- NbMoS2Se2 (space group Cm, no. 8), isolated sheet, 1 monolayer: HSEsol computed band gap 0.00 eV
- BaZnSe2 (space group Pnma, no. 62): DFT (PBEsol) electron effective mass 0.46 m_e
- Nb11W5 (space group Pm-3m, no. 221), neutral interstitial carbon (C_i), supercell size: 32 atoms: r2SCAN+SOC density of states within about 0.4 eV of the Fermi level 0.862 states/eV per atom
- HfZr2SiC4 (space group P3m1, no. 156), (11-20) surface, d_slab = 5.2 Å: HSE06 hybrid DFT computed band gap 0.68 eV
- Y3Au2Zn3 (space group Cmcm, no. 63), (010) surface, d_slab = 10.3 Å: r2SCAN+SOC work function 3.13 eV
- CoCuSn2 (space group P-6m2, no. 187), neutral tin-on-copper antisite defect (SnCu), supercell size: 32 atoms: r2SCAN meta-GGA mean outward shift of the defect site's first shell of neighbours 0.164 Å, largest shift of a host atom 0.228 Å
- Mn2Fe2PdNi (space group Amm2, no. 38): HSE12s magnetic moment 2.50 μB/atom
- CdF2 (cadmium fluoride) (space group P42/mnm, no. 136), substitutional indium impurity at the cadmium site (InCd), 1 out of 8: DFT (PBEsol) computed widest gap near the Fermi level 2.506 eV, computed gap between filled and empty levels 0.000 eV [observed: undoped CdF2 (Fm-3m): band gap 8.0 eV (approximate value)]